First-principles data

- Pt_Zr in a-Ni50Zr50, averaged over sites: DFT-r2SCAN (remark: not checked against measurements; a learned potential made the glass; only 1 site gave a value; sites were chosen for an easy hop of the host's atom) defect-pair binding energy with a neighbouring V_Zr (positive: attractive, negative: repulsive) -0.28 eV, barrier to jump into a neighbouring Zr vacancy 0.59 eV